First-principles data

ωB97X-D3(BJ) predicts that gaseous BCl2Br⁺ (doublet, cation of: bromodichloroborane) has a highest Hirshfeld spin population on one Cl atom of 0.28 and a Hirshfeld spin population on the Br atom of 0.70.
ωB97X-D3(BJ) gives gaseous SnCl3(SMe)⁻ (doublet, anion of: trichloro(methanethiolato)tin) a highest Hirshfeld spin population on one Cl atom of 0.20 and a Hirshfeld spin population on the methanethiolato ligand of 0.09.